r2SCAN ΔSCF gives an O atom (of a hydroxyl; neighbours Ga at 1.87 Å (which has 4 O), In at 2.22 Å (6 O); H at 0.980 Å; 0.98 Å from the defect) at interstitial H (charge +1; as a hydroxyl; nearest metals Ga at 2.4 Å, In at 2.7 Å, Ga at 2.8 Å, Zn at 2.9 Å and Ga at 2.9 Å) in low-density amorphous InGaZnO4 (5.53 g/cm³) (remark: a learned potential made the glass; without the cell's charged background, about 0.2 eV higher per unit of positive charge) a core-level O 1s binding-energy shift (relative to its element's mean in the defect-free film) of 1.75 eV.
PBEsol ΔSCF on r2SCAN+rVV10 geometries predicts that an O atom (in BCl3HHfO2; bonded to H, B and Hf) of the adsorbed product of the step B-O-H* + HfCl4 → B-O-HfCl3* + HCl (earlier: BCl3 binds at O-H and loses Cl as HCl, then H2O replaces the grafted group's Cl with OH, releasing HCl (twice)) on (101) face of alpha-cristobalite SiO2 carrying 4.9 hydroxyls per square nanometre as single silanols (surface coverage 0.61 nm⁻²) (remark: not checked against measurements; the product may have lower forms) has a core-level O 1s binding-energy shift (relative to O bonded to 2 H in gaseous H2O) of -0.50 eV.